First-principles data

r²SCAN+rVV10 with HSE06 band edges predicts that Cu on Hg's site in stannite Cu2HgSiTe4 (I-42m) (in the growth that favours it most) has a formation energy with the Fermi level at midgap of 0.11 eV.
r²SCAN+rVV10 with HSE06 band edges gives a substitutional scandium impurity at the hafnium site (ScHf) in hafnium iodide (C2/c) (growth conditions most conducive to defect formation) (remark: further charges may be stable) an E_f(q = +1, EF = E_VBM) of 1.63 eV, an E_f(q = 0, EF = E_VBM) of 1.38 eV and an E_f(q = -1, EF = E_VBM) of 2.57 eV.
r²SCAN with HSE06 band edges predicts that a substitutional aluminum impurity at the germanium site (AlGe) in AuRb3Ge4 (Pmmn) (site 4e, (x, y, z) = (0.25, 0.64, 0.17), μ limit with the lowest defect E_form) has a formation energy with the Fermi level at midgap of 1.07 eV.
r2SCAN meta-GGA predicts that a hole trapped by its own lattice distortion in SnBa2 (Pnma) (remark: no self-trapped carrier was found) has a trapping energy of 0.00 eV.